Calculated properties

Q: What does HSE06 give for scandium monogermanide (space group P2₁/m)?
A: The near-Fermi-level density of states (DOS, window half-width ≈ 0.4 eV) is 0.390 states/eV per atom.

Q: What does WC give for Ca3Hf3Sb2P4 (space group P-1)?
A: The near-Fermi-level density of states (DOS, window half-width ≈ 0.4 eV) is 0.228 states/eV per atom.